| Formula | Symmetry | System | Functional | Result |
|---|---|---|---|---|
| Be1 Cd1 S2 (010) surface | Pmc2₁ | S termination above Be | r²SCAN | surface energy 0.5 J/m² |
| Sc₃.₈₇₅As₀.₁₂₅C₃ | I4̄3d | randomly mixed alloy | HSE06 | gaps to the conduction edge at other points (near k = (0.44, 0.02, 0)) 1.31 eV; gaps to the conduction edge at other points (near k = (0.31, 0.14, 0)) 1.32 eV; gaps to the conduction edge at other points (near k = (0.92, 0.08, 0.08)) 1.38 eV; gaps to the conduction edge at other points (near k = (0.74, 0.26, 0.26)) 1.42 eV |